Simulation summary

1. ordered Hf₀.₇₅Zr₀.₂₅O₂ (space group P4̄m2), +2.4% biaxial strain in the (001) plane: RPBE (remark: doubtful) hole effective mass mh* harmonically averaged over directions 1.448 m0
2. B₂S₃ (space group R3̄c): rev-vdW-DF2 hole effective mass mh* harmonically averaged over directions 0.555 m0
3. HfAl₂BaO₆ (space group R32): PBEsol hole effective mass mh* harmonically averaged over directions 1.056 m0
4. ZnSnGe₂N₄ (space group Cm): r2SCAN hole effective mass mh* harmonically averaged over directions 0.836 m0
5. W2TeO9 (space group Cm): LDA (remark: doubtful) hole effective mass mh* harmonically averaged over directions 1.705 m0
6. ordered GaTe₀.₅Se₀.₅ (space group P3m1): r²SCAN+D3(BJ) hole effective mass mh* harmonically averaged over directions 0.249 m0
7. In3Al3PAs5 (space group P3m1): LDA hole effective mass mh* harmonically averaged over directions 0.131 m0, G_VRH 34.20 GPa, Young's modulus (Voigt–Reuss–Hill average) 88.00 GPa, second-order elastic constant C11 120.5 GPa, second-order elastic constant C12 45.59 GPa
8. LuScB2S6 (space group R-3): WC hole effective mass mh* harmonically averaged over directions 0.584 m0